Computed values

Q: What does r2SCAN+U, at 300 K with vibrations give for Ga1 Mo1 O4 in I4$_{1}$md?
A: The vibrationally corrected r²SCAN+U equilibrium volume at 300 K is 10.70 Å³ per atom.